{"formula": "YAuSi", "sg": "P-6m2", "case": "(11-20) surface, 6.4 Å film", "xc": "LDA", "work function Φ [eV]": 4.4}
{"formula": "cubic V3Co", "sg": "Pm-3n", "case": "Co-site Li, substituted fraction x = 1/8", "xc": "r²SCAN-L", "density of electronic states g(E) within roughly 0.4 eV on either side of the Fermi level [states/eV per atom]": 1.067}